vdW-DF-cx gives tetragonal BaCaHf2O6 (P4/mmm) (remark: doubtful: it includes the strain energy of another functional's geometry) a formation energy per atom of -3.57 eV atom⁻¹.
AM05 predicts that tetragonal PbSnO3 (P4mm) (remark: doubtful: it includes the strain energy of another functional's geometry) has a formation energy per atom of -1.35 eV atom⁻¹.